## ordered Ge₀.₂₅Si₀.₇₅ [P-4m2, no. 115], Pb(Si) center, ordered alloy, Wyckoff position 2g with 2 Si and 2 Ge neighbors at an average distance of 2.38 Å, chemical potentials of the pure elements
HSE06 results
remark: not checked against measurements
formation energy with Fermi level in mid gap: 1.22 eV
most stable charge with Fermi level in mid gap: 0.00 e
formation energy with Fermi level at valence band top (charge 0): 1.22 eV

## rutile GeO2 [P42/mnm], interstitial Al, with the pure elements as reservoirs
rev-vdW-DF2 with HSE06 band edges results
remark: a lower state may be missing; an unsure finite-size correction; not checked against measurements
formation energy with Fermi level in mid gap: -2.46 eV
most stable charge with Fermi level in mid gap: 3 e

## cristobalite-like germanium diselenide [I-42d, no. 122], Fe(Ge) center, μi = μi(pure element) for every species
HSE06 results
remark: a hybrid suits this metal reservoir poorly; not checked against measurements
formation energy with Fermi level in mid gap: 0.15 eV
most stable charge with Fermi level in mid gap: -1 e
formation energy with Fermi level at valence band top (charge 0): 0.95 eV
formation energy with Fermi level at valence band top (charge -1): 1.39 eV
formation energy with Fermi level at valence band top (charge -2): 3.14 eV

## wurtzite beryllia [P6₃mc, no. 186], La(Be) center, μi = μi(pure element) for every species
rev-vdW-DF2 with HSE06 band edges results
remark: not checked against measurements
formation energy with Fermi level in mid gap: 6.12 eV
most stable charge with Fermi level in mid gap: 1 e